* Si₂H₆* + Cl* → SiH₃SiH₂* + HCl* on Si-terminated tetragonal WSi₂(112): r2SCAN+rVV10//rev-vdW-DF2 (remark: not checked against measurements) reaction energy relative to isolated adsorbed species, without coadsorbate interactions 0.62 eV
* Al(N(CH₃)₂)2F* decomposition to Al(N(CH₃)₂)2* + F* on the Al termination of RuAl(100): rev-vdW-DF2 (remark: this method puts whole depositions too far uphill) reaction energy relative to isolated adsorbed species, without coadsorbate interactions 0.89 eV
* Si₀.₅Ge₀.₅(100)-2×1 capped with one Cl per dimer atom, etch step (*Ge)GeCl3 + *Ge-Cl → *Ge + *Ge + GeCl4(g) (GeCl4 leaving, with a neighbour's Cl; once the site has reacted with 2 Cl2), site with one Ge atom initially bonded to one Cl (2.24 Å) and three Si (2.38, 2.38, 2.43 Å), 1.22 nm² surface cell: RPBE//r2SCAN+rVV10 (remark: r2SCAN+rVV10 missed its lab check on desorption; includes the strain of a crowded layer; one random arrangement of the alloy) energy change of reaction through to fully separated products -2.66 eV, product desorption energy -0.16 eV
* TaCl₂* → TaCl* + Cl* on the Si-terminated TaSi₂(101̄2) surface: r2SCAN+rVV10//rev-vdW-DF2 (remark: this method puts whole depositions too far uphill) reaction energy relative to isolated adsorbed species, without coadsorbate interactions -0.21 eV